DFT results

According to r²SCAN + spin-orbit coupling + Boltzmann transport with a constant mean free path, Rb₂Au₃Tl (space group Pmma) (structure optimized with r2SCAN, axes chosen so that c > b > a) (remark: the same calculation in r2SCAN missed its lab check; the mean Hall coefficient's sign depends on the scattering that is assumed; so anisotropic that a polycrystal's value can lie far from the mean) has a weak-field ordinary Hall coefficient at 295 K with the magnetic field along the a axis of -120 ×10⁻¹⁰ m³/C, a low-field ordinary Hall constant at 295 K for a field applied along the b direction (positive if hole-like) of 94.8 ×10⁻¹⁰ m³/C, a low-field ordinary Hall coefficient RH at 295 K for B ∥ c of 28.9 ×10⁻¹⁰ m³/C and a directional mean of the ordinary Hall coefficient for ωcτ ≪ 1 at 295 K (RH < 0 for electrons) of 1.15 ×10⁻¹⁰ m³/C.
At the HSE06 + Boltzmann transport with a constant mean free path level, YRh₂Si₂ (space group I4/mmm) (crystal structure from r2SCAN) (remark: the same calculation in r2SCAN missed its lab check) shows a weak-field ordinary Hall coefficient at 295 K with the magnetic field along the a axis of 4.33 ×10⁻¹⁰ m³/C, a low-field ordinary Hall coefficient RH at 295 K for B ∥ c of 1.74 ×10⁻¹⁰ m³/C and a directional mean of the ordinary Hall coefficient for ωcτ ≪ 1 at 295 K (RH < 0 for electrons) of 3.46 ×10⁻¹⁰ m³/C.
At the r²SCAN + Boltzmann transport with a constant relaxation time level, Zr₄NiP (space group P4/mcc) (crystal structure from r2SCAN) (remark: this method missed its lab check on Hall coefficients for a constant mean free path) shows a weak-field ordinary Hall coefficient at 295 K with the magnetic field along the a axis of 2.82 ×10⁻¹⁰ m³/C, a low-field ordinary Hall coefficient RH at 295 K for B ∥ c of -3.49 ×10⁻¹⁰ m³/C and a directional mean of the ordinary Hall coefficient for ωcτ ≪ 1 at 295 K (RH < 0 for electrons) of 0.719 ×10⁻¹⁰ m³/C.
According to r²SCAN + Boltzmann transport with a constant mean free path, HfBeSi (space group P6₃/mmc) (crystal structure from r2SCAN) (remark: this method missed its lab check; a component's sign depends on the scattering that is assumed; the bands' parts of the mean Hall coefficient nearly cancel, so unequal scattering could change even its sign) has a weak-field ordinary Hall coefficient at 295 K with the magnetic field along the a axis of 1.34 ×10⁻¹⁰ m³/C, a low-field ordinary Hall coefficient RH at 295 K for B ∥ c of -16.9 ×10⁻¹⁰ m³/C and a directional mean of the ordinary Hall coefficient for ωcτ ≪ 1 at 295 K (RH < 0 for electrons) of -4.75 ×10⁻¹⁰ m³/C.
According to r²SCAN + Boltzmann transport with a constant relaxation time, In3S4 (space group Fd-3m) (r2SCAN structure) (remark: this method missed its lab check on Hall coefficients for a constant mean free path) has an ordinary Hall coefficient for ωcτ ≪ 1 at 295 K (RH < 0 for electrons) of -8.34 ×10⁻¹⁰ m³/C.
At the PBEsol + Boltzmann transport with a constant relaxation time level, Zr₂Ni₂Sn (space group P4₂/mnm) (crystal structure from r2SCAN) (remark: the same calculation in r2SCAN missed its lab check on Hall coefficients for a constant mean free path; the mean Hall coefficient's sign depends on the scattering that is assumed) shows a weak-field ordinary Hall coefficient at 295 K with the magnetic field along the a axis of -0.453 ×10⁻¹⁰ m³/C, a low-field ordinary Hall coefficient RH at 295 K for B ∥ c of -2.14 ×10⁻¹⁰ m³/C and a directional mean of the ordinary Hall coefficient for ωcτ ≪ 1 at 295 K (RH < 0 for electrons) of -1.02 ×10⁻¹⁰ m³/C.
At the PBEsol + Boltzmann transport with electron-phonon scattering level, L12 TaRh₃ (remark: the same calculation in r2SCAN missed its lab check on Hall coefficients for a constant mean free path) shows an ordinary Hall coefficient for ωcτ ≪ 1 at 295 K (RH < 0 for electrons) of 3.65 ×10⁻¹⁰ m³/C and a 295 K carrier Hall mobility (phonon scattering only) of 46 cm² V⁻¹ s⁻¹.
According to PBEsol + Boltzmann transport with a constant relaxation time, pyrite-type rhodium ditelluride (crystal structure from r2SCAN) (remark: the same calculation in r2SCAN missed its lab check on Hall coefficients for a constant mean free path) has an ordinary Hall coefficient for ωcτ ≪ 1 at 295 K (RH < 0 for electrons) of -2.94 ×10⁻¹⁰ m³/C.
At the HSE06 + Boltzmann transport with a constant relaxation time level, Ti₅Ge₃ (space group P6₃/mcm) (crystal structure from r2SCAN) (remark: the same calculation in r2SCAN missed its lab check on Hall coefficients for a constant mean free path; a component's sign depends on the scattering that is assumed) shows a weak-field ordinary Hall coefficient at 295 K with the magnetic field along the a axis of 3.21 ×10⁻¹⁰ m³/C, a low-field ordinary Hall coefficient RH at 295 K for B ∥ c of 12.6 ×10⁻¹⁰ m³/C and a directional mean of the ordinary Hall coefficient for ωcτ ≪ 1 at 295 K (RH < 0 for electrons) of 6.35 ×10⁻¹⁰ m³/C.
According to r²SCAN + Boltzmann transport with a constant relaxation time, YPd5Al2 (space group I4/mmm) (r2SCAN structure) (remark: this method missed its lab check on Hall coefficients for a constant mean free path; the mean Hall coefficient's sign depends on the scattering that is assumed; so anisotropic that a polycrystal's value can lie far from the mean) has a weak-field ordinary Hall coefficient at 295 K with the magnetic field along the a axis of -5.59 ×10⁻¹⁰ m³/C, a low-field ordinary Hall coefficient RH at 295 K for B ∥ c of 0.786 ×10⁻¹⁰ m³/C and a directional mean of the ordinary Hall coefficient for ωcτ ≪ 1 at 295 K (RH < 0 for electrons) of -3.47 ×10⁻¹⁰ m³/C.
At the PBEsol + Boltzmann transport with a constant relaxation time level, YMoC2 (space group Pnma) (r2SCAN structure, axes b < a < c) (remark: the same calculation in r2SCAN missed its lab check on Hall coefficients for a constant mean free path; the mean Hall coefficient's sign depends on the scattering that is assumed) shows a weak-field ordinary Hall coefficient at 295 K with the magnetic field along the a axis of 4.17 ×10⁻¹⁰ m³/C, a low-field ordinary Hall constant at 295 K for a field applied along the b direction (positive if hole-like) of -3.06 ×10⁻¹⁰ m³/C, a low-field ordinary Hall coefficient RH at 295 K for B ∥ c of 7.66 ×10⁻¹⁰ m³/C and a directional mean of the ordinary Hall coefficient for ωcτ ≪ 1 at 295 K (RH < 0 for electrons) of 2.92 ×10⁻¹⁰ m³/C.
At the LAK + Boltzmann transport with a constant mean free path level, Hf5ZnSb3 (space group P63/mcm) (r2SCAN structure) (remark: the same calculation in r2SCAN missed its lab check) shows a weak-field ordinary Hall coefficient at 295 K with the magnetic field along the a axis of 6.07 ×10⁻¹⁰ m³/C, a low-field ordinary Hall coefficient RH at 295 K for B ∥ c of -11.6 ×10⁻¹⁰ m³/C and a directional mean of the ordinary Hall coefficient for ωcτ ≪ 1 at 295 K (RH < 0 for electrons) of 0.165 ×10⁻¹⁰ m³/C.